## Al11 Cu6 Ga1 Ir6 (space group Cm), far configuration
PBEsol results
remark: doubtful: the cells may differ in a second way, such as a distortion that only some of them made, so their differences needn't come from the stated change
defect pairing energy (negative when pairing is favourable): 0.008 eV